Calculated properties

| Compound | Symmetry | System | Theory | Remark | Result |
|---|---|---|---|---|---|
| O vacancy near the interface of a SiO₂ layer on the polar faces of Al₀.₂₅Ga₀.₇₅N | - | 3.0 Å into the amorphous SiO2 from interface 1, the metal face, (0001), of Al0.25Ga0.75N against SiO2, total charge 0, reaction: Si-Si + a free H atom → Si• + H-Si, or a bridge of H | r²SCAN+rVV10 | one path at one site in one model; not checked against measurements | E_initial (ref. neutral site + isolated H atom) -0.15 eV; energy of the TS with respect to the neutral site alone and an isolated hydrogen atom 0.02 eV; final-state total energy relative to the neutral site and atomic H in vacuum -0.81 eV |
| monoclinic ZrO2 | P21/c | Pt on Zr's site, net spin 1 μB at charge +1 and 0 μB at charge 0 | HSE06 | such values missed their lab check | E_rel (q = +1, from the q = 0 geometry) 0.87 eV; Huang-Rhys parameter for charge state +1, from the relaxed geometry of charge state 0 20; effective phonon energy ħΩ in charge state +1, along the +1/0 configuration coordinate 35 meV; E_rel (q = 0, from the q = +1 geometry) 1.00 eV; Huang-Rhys parameter for charge state 0, from the relaxed geometry of charge state +1 22; effective phonon energy ħΩ in charge state 0, along the +1/0 configuration coordinate 39 meV |
| amorphous Si₄₀O₇₀ cell representing SiOₓ at x = 1.75 | - | one He atom, at one cell's bottleneck, in a ring of 10 Si and 9 O atoms, centred 2.19 Å from the nearest atom of the undisturbed glass, closest contact He to O 2.36 Å | r²SCAN on r²SCAN+rVV10 geometries | not checked against measurements; the glass is a bond-switching model | overall permeation barrier along the optimal minimum-energy path (MEP) through the glass, referenced to the isolated gas species 0.30 eV; migration barrier from the lowest-energy site to the highest saddle point on the most favorable path through the glass 0.31 eV |
| bixbyite In₂O₃ | - | O–Si complex (Oᵢ–Si_In), charge +1, C1 symmetry, local vibrational mode: the 5th highest of 5 found about its light atoms | r2SCAN | may lie within the host's longitudinal optical band | fractional contribution to the kinetic energy of the mode from one oxygen atom located 1.76 Å from the defect silicon 0.10; fractional contribution to the kinetic energy of the mode from one oxygen atom located 1.93 Å from the defect silicon 0.10; squared amplitude of the normalized mass-weighted eigenvector on an O atom close to the defect 0.09; fractional contribution of the defect's oxygen atom to the kinetic energy of the mode 0.09; fractional contribution to the kinetic energy of the mode from one oxygen atom located 1.72 Å from the defect silicon 0.09; normalised kinetic energy distribution (KED) weight in the mode for a neighbouring O atom 1.47 Å away from the defect's O 0.08 |
| gaseous Ge(OEt)2 | - | name: diethoxogermanium | G0W0@ωB97X-D3(BJ)//ωB97X-D3(BJ) | - | binding energy of occupied level 13, counted from the highest, with levels of like energy grouped 17.5 eV |
| theta-Al₂O₃ | - | Cr interstitial migration, path: the lowest for long-range travel along one line, charge 0 | r2SCAN | not checked against measurements | migration barrier 0.09 eV |
| Si | - | Sb–S complex (Sb_Si–S_Si), charge 0, spin 1/2, about C3v symmetry, nucleus: Si with 4 Si at 2.34 to 2.36 Å, 5.83 Å from the atom with the most spin, mean of 3 alike | DD-PBE0 on HSE06 geometries | the cell is far too small for this state | Voronoi atomic spin population ρ 0.005 electrons |
| SiO2 on the polar faces of 4H-SiC | - | C atom (bonded to 3 Si at 1.77 to 1.79 Å; 2.4 Å from the defect's centre; 1.0 Å into the 4H-SiC from the interface at the Si face (0001) of 4H-SiC) at a Si vacancy with added 2 H (charge -2; 3.4 Å into the 4H-SiC from the interface at the Si face (0001) of 4H-SiC) in a stack | HSE06 ΔSCF | atoms' shifts narrowly missed their lab check; one small model of the interface | C 1s CLS vs. the same atom with the defect absent -2.75 eV |
| Mo(PF₃)₆(ads) → Mo(PF₃)₅(ads) + PF₃(ads) on Mo₅Si₃(110) with Si termination | - | - | rev-vdW-DF2 | this method missed its lab check | energy barrier for the surface reaction from the adsorbed initial state 1.34 eV; transition-state energy relative to the gas-phase reactant 0.87 eV |
| α-cristobalite SiO2(101) with 4.9 single silanols per nm² | - | band of the O-H stretch of weakly hydrogen-bonded OH bonded to Si (one mode per cell) at the reacting site after the step O-H* + Ir(MeCp)(chd) → O-Ir(chd)* + MeCpH (chd = 1,3-cyclohexadiene), 1.6 nm² cell | r²SCAN+rVV10 | such values missed their lab check in r2SCAN+rVV10; the product may have lower forms | band position (harmonic approximation) 3791 cm⁻¹; harmonic freq. (deuterated, H → D) 2761 cm⁻¹ |
| clean amorphous HfO₂ surface | - | surface Hf atom (bonded to 5 O, and to S of the adsorbate; 1.7 Å below the adsorbate-free surface's top heavy atom) beside reacted EtSH (split into C2H5S (on Hf) and H (on O)), coverage 0.84 × 10¹⁴ cm⁻² | r²SCAN ΔSCF on r²SCAN+rVV10 geometries | its lab check passed, but had no case like this; one small patch, and a learned potential made the glass; its calibration, in a metal, may not carry over; other products may be lower; less sure for a transition metal in a compound | E_B(Hf 4f7/2) (adsorbate-free surface E_vac = 0, calibrated to one experimental line) 21.58 eV |
| pyridine adsorbed on bare tetragonal SrTiO3(001), TiO2-ended | - | coverage 0.83 per nm², intact | HSE06-D3//r²SCAN+rVV10 | the real surface's reconstruction is left out | adsorption energy (negative if bound) -1.50 eV |
| vitreous WO₃ | - | reaction W-O + NH3 → W-NH2 + H-O of one molecule with one W-O bond, attack at the W of one WO6 unit, 1.83 Å bond picked for low final-state energy, leaving O shared by 2 W with a bridging angle of 112° | r²SCAN+rVV10 | barely checked against measurements; a learned potential made the glass; other bonds change too; its cells are open ones, with large voids; probably about 0.2 eV too low, to judge by coupled cluster on molecules; the search is unsure in glasses with a metal; the attacked bond doesn't fully break | transition-state energy relative to the gas-phase molecule and pristine glass -0.14 eV; activation energy E_a from the lowest-energy pre-reaction state at the bond 1.43 eV |
| 4H-SiC | P63mc | Sc on Si's site next to interstitial C, on the quasi-cubic site of Si, net spin 1 μB at charge 0 and 0 μB at charge -1, in a metastable form at charge -1 | HSE06 | from an extrapolated curve; such barriers missed their lab check, and real ones can be far lower | classical barrier for hole capture at charge state -1 (configuration-coordinate diagram) 1.08 eV |
| amorphous oxide of In and Ga in the atomic ratio 2:1 | - | O atom (neighbours In at 2.07 Å (which has 5 O), In at 2.15 Å (6 O), In at 2.33 Å (7 O), In at 2.38 Å (7 O); 3.71 Å from the defect) at an O vacancy holding one H (charge 0; as H on metal; the missing O was bonded to 2 In and 2 Ga; nearest metals In at 1.8 Å, Ga at 2.1 Å, In at 2.5 Å, Ga at 2.9 Å and In at 3.0 Å) | r2SCAN | not checked against measurements; a learned potential made the glass; it may ionize in a larger cell; this form is never the stable one in HSE06 | one-third of the trace of the ¹⁷O hyperfine tensor -27.0 MHz; smallest-magnitude principal value of the ¹⁷O hyperfine tensor -18.0 MHz; principal ¹⁷O HFCC (middle in magnitude) -18.1 MHz; ¹⁷O hyperfine principal value (largest in magnitude) -44.8 MHz |
| gaseous AlH2(NH2) | - | name: amidodihydridoaluminium | G0W0@ωB97X-D3(BJ)//ωB97X-D3(BJ) | - | binding energy of occupied level 1, counted from the highest, with levels of like energy grouped 10.2 eV |